Computed values

HCHO adsorbed on Ru(0001) precovered with 3.1 Me-amd per nm² (1.59 nm² cell, Me-amd: N,N'-dimethylacetamidinate) was studied in RPBE//rev-vdW-DF2 (remark: the same calculation in rev-vdW-DF2 missed its lab check on clean surfaces; the clean surface's cell may differ in width), where its adsorption energy relative to that on the clean surface (positive = destabilized) equals 0.54 eV. Within LDA, Ba-doped polar orthorhombic Hf₀.₅Zr₀.₅O₂ (Pca2₁) with Ba on 3.12% of cation sites and charge-compensating vacancies on 1.56% of O sites ((111) film at 0% biaxial strain, one quasi-random Zr16Hf15BaO63 cell, uniform polarization reversal with oxygen crossing the cation planes, through Pbcm) (remark: not checked against measurements) is found to have an energy barrier for polarization reversal of 143.4 meV per formula unit, an energy difference between the reversed and initial states at fixed dopant positions of 0.5 meV per formula unit and a ferroelectric polarization P_s along c, half of the total reversal 2P_s of 63.8 μC/cm2. The band of the Si-N stretch of NH bonded to Hf and Si (one mode per cell) at the reacting site after the step N-Hf(NH2)(NEtMe)2* + NH3 → N-Hf(NH2)2(NEtMe)* + HNEtMe (earlier: Hf(NEtMe)4 binds at N-H and loses NEtMe as HNEtMe, then NH3 replaces the grafted group's NEtMe with NH2, releasing HNEtMe) on β-Si₃N₄(0001) functionalized with NH₂ at 6.0/nm² and NH at 6.0/nm² (1.5 nm² cell) was studied in r2SCAN+rVV10 (remark: such values missed their lab check in r2SCAN+rVV10; the product may have lower forms), where its harmonic vibrational frequency equals 885 cm-1. Within HSE06 on r2SCAN geometries, an In atom (with a share of the trapped electrons; neighbours O at 2.15, 2.21, 2.24, 2.28 and 2.40 Å; nearest metal In at 2.78 Å; 2.86 Å from the defect) at interstitial H (charge -1; as a hydroxyl; nearest metals Ga at 2.3 Å, Zn at 2.5 Å, In at 2.6 Å, In at 2.8 Å and Zn at 2.8 Å) in amorphous oxide with a metal composition of In:Ga:Zn = 3:1:2 (remark: such values missed their lab check, which had only other elements; a learned potential made the glass; it may ionize in a larger cell; metals trap two of the electrons, and in HSE06 such forms are almost never as stable as charge +1) is found to have a ¹¹⁵In NQCC (C_Q) of -269 MHz and a quadrupolar asymmetry parameter η_Q of 0.84. Within ωB97X-D3(BJ), the gas-phase protolysis Ir(OH)2F4 + H2O → Ir(OH)3F3 + HF is found to have an activation entropy at 298 K and 1 bar from separated reactants, quartet path of -132.3 J/(mol K) and a ZPVE correction to ΔH‡ (quartet path, separated-reactant reference) of 2.5 kJ mol⁻¹. V_O + H near the interface of o-Hf₀.₅Zr₀.₅O₂(100) on amorphous SiO₂ (3.0 Å into the orthorhombic Hf0.5Zr0.5O2 from interface 1) was studied in HISS (remark: one site in one model; a nearby site is lower; a lower state of another sort isn't counted; the passivant doesn't stay bonded at the defect; its depth differs with its charge; not checked against measurements), where its binding energy (positive if bound) relative to a free H atom (Fermi level at the VBM of orthorhombic Hf0.5Zr0.5O2) equals 6.04 eV and its binding energy (positive if bound) relative to a free H atom (Fermi level at mid-gap of orthorhombic Hf0.5Zr0.5O2) equals 2.82 eV. The etch reaction CuCl(s) + 2 NH3(g) → CuCl(NH3)2(g) of bulk CuCl (space group F-43m) was studied in ωB97M-V//r2SCAN+rVV10 (remark: only r2SCAN+rVV10 has a lab check's verdict), where its overall ΔE per removed atom equals 0.29 eV. The reaction C2H5* → H* + C2H4(g) (β-hydride elimination; the group's β H atom goes to a surface As atom that is bonded to its site) at two atoms of one trimer (As-C2H5 and bare As) on otherwise clean GaAs(111)B-2×2 (1.66 nm² cell) was studied in r2SCAN+rVV10 (remark: not checked against measurements; a higher saddle may lie on the way; other bonds change too; the forward barrier counts from a state in which a bond has already changed; the saddle covers only part of the step; the surface rearranged as it relaxed), where its ΔE‡ (from the start of the path) equals 1.71 eV and its E_a,rev (from adsorbed products) equals 0.56 eV. The band of the bend of OH bonded to Hf (one mode per cell) at the reacting site before the step O-H* + InMe3 → O-InMe2* + CH4 on hydroxylated m-HfO₂(1̄11) with 2.3 terminal and 2.3 bridging OH groups per nm² (1.3 nm² cell) was studied in PBEsol (remark: not checked against measurements; rough, from few k-points), where its infrared band strength per cell, summed over the two in-plane axes equals 86 km/mol. An aluminum–hydrogen defect pair (Al_{C}–Hᵢ) in diamond (C) (net spin 1 μB at charge -1 and 0 μB at charge -2) was studied in DD-r2SCAN (remark: the pair isn't bound at some charges; such values missed their lab check), where its photon energy of vertical emission on electron capture at charge -1, if radiative equals 0.26 eV, its optical ionization energy (vertical) for electron detrapping from charge -2 equals 0.71 eV, its vertical emission energy for recombination of a valence band hole with the defect in charge state -2 equals 4.88 eV and its optical ionization energy (vertical) for hole detrapping from charge -1 equals 5.32 eV. Within r²SCAN, an In atom (bonded to 5 O at 2.03 to 2.36 Å) in amorphous In-Ga-Zn oxide (In:Ga:Zn = 4:1:1) (defect-free, quenched sample 6) (remark: such values missed their lab check, which had only other elements; a learned potential made the glass) is found to have a ¹¹⁵In NQCC (C_Q) of 279 MHz and a quadrupolar asymmetry parameter η_Q of 0.78. A C atom (in C3H7AlO; bonded to 3 H and C; one of 2 alike) of the adsorbed product of the step O-H* + O-AlMe(OiPr)* → (O)2Al(OiPr)* + CH4 (earlier: AlMe2(OiPr) monomer binds at O-H and loses Me as CH4) on hydroxyl-terminated hexagonal La₂O₃(0001) with a surface OH density of 10.0 nm⁻² (coverage 0.83 per nm²) was studied in r2SCAN ΔSCF on r2SCAN+rVV10 geometries (remark: its lab check passed, but had no case like this; one of several forms of this termination; the surface is metastable, as it has a lower form; the product may have lower forms; a little less sure, as it converged slowly), where its C 1s binding energy (referenced to the vacuum level of the adsorbate-free surface, calibrated to one measured line) equals 289.16 eV. zinc blende AlN with Ga on 12.5% of the cation sites and La on 12.5% of the cation sites (stress-free, one quasi-random Al36Ga6La6N48 cell) was studied in r2SCAN+rVV10, where its Bader charge of Al (average) equals 2.48 e, its Bader charge of La (average) equals 1.80 e, its Bader charge of Ga (average) equals 1.59 e and its Bader charge of N (average) equals -2.29 e. Ag substituting for Cu at the Σ5 (210)[001] symmetric tilt grain boundary in fcc Cu (one Ag atom per 0.14 nm² of boundary, pulled along its normal at 0 K with the lateral lattice held, 30-site bicrystal 3.6 Å across at its narrowest with boundaries 12 Å apart, strain counted from the clean bicrystal's length, tension positive) was studied in PBEsol (remark: not fully relaxed), where its σ_n at ε = 20.25% equals 12.2 GPa and its σ_n at ε = 21% equals 11.9 GPa. Within transition-state theory on rev-vdW-DF2 with r2SCAN+rVV10's prefactor, a single Al adatom supported on a WSe₂ monolayer sheet (remark: the same calculation in r2SCAN+rVV10 missed its lab check on barriers; the program warned about an electronic state; only a scale, as the barrier is under 3 kT) is found to have a surface-diffusion hop rate per path, lowest-barrier direction, 400 °C of 2e+11 s⁻¹. Within HSE06 on r2SCAN geometries, an O atom (bonded to 2 In and 2 Zn; 3.37 Å from the defect) at an O vacancy (charge +2; the missing O was bonded to 1 In and 2 Zn; nearest metals Zn at 2.0 Å, In at 2.1 Å, Zn at 2.4 Å, Zn at 3.4 Å and Zn at 3.4 Å) in amorphous InZnO_x (In/Zn = 1/1) (remark: such values missed their lab check; a learned potential made the glass; includes a lasting rearrangement of the glass) is found to have a ¹⁷O quadrupolar coupling constant C_Q of -2.47 MHz.